r2SCAN meta-GGA predicts that Nb5C2N3 [No. 166] (remark: doubtful) has a DOS within ~0.2 eV of E_F of 0.391 states/eV per atom.
PBEsol+D3 predicts that As4P3Cl3 [No. 7] (remark: doubtful: it includes the strain energy of another functional's geometry) has a formation energy per atom of -0.12 eV/atom.
AM05 gives RuSnSr2O6 [No. 87] a magnetic moment per atom of 0.20 μB per atom.
GFN1-xTB (tight binding) gives Mo2WS6 [No. 156] (+2% [11-20] uniaxial strain) (remark: doubtful: it relaxed to a cell whose proportions differ from the given one's by over 8%) an average volume per atom of 17.5 Å3/atom.
r2SCAN meta-GGA gives ordered Al0.5Ga0.5As [No. 8] (remark: doubtful: it includes the strain energy of another functional's geometry) an energy relative to the Pm ordering of -0.131 meV/atom.
PBE+D3 predicts that SrLaGaO4 (strontium lanthanum gallate) [No. 107] (-0.75% (110) biaxial strain) (remark: doubtful) has a harmonic mean of the directional hole effective masses of 2.316 m0.
DFT (PBE) predicts that Nb4Ta4SiCN4 [No. 21] has a DOS within ~0.4 eV of E_F of 0.425 states/eV per atom.
HSE06 hybrid DFT gives TaVO5 [Cmcm] (on the lattice of TaNbO5) a calculated band gap E_g of 1.20 eV.
r2SCAN meta-GGA predicts that Au2Mn [No. 139] (under 10 GPa) has a magnetic moment per atom of 1.36 μB per atom. Measurements on Au2Mn (tetragonal, I4/mmm) at ambient pressure find a saturation moment per atom of 1.13 μB (in a saturating field, field-induced ferromagnetic state, fields up to 300 kOe, pulsed-field magnetization).
DFT (PBEsol) predicts that WHfO4 [No. 123] (+1% (110) biaxial strain) has an average volume per atom of 10.2 Å3/atom.
PET-OMat-S (machine-learned potential) gives PtCo3Si4 [No. 146] a lowest zone-centre optic mode frequency (negative when imaginary) of 100.0 1/cm.
DFT (PBE) gives Ti2SnO6 [C222] a calculated band gap E_g of 3.49 eV.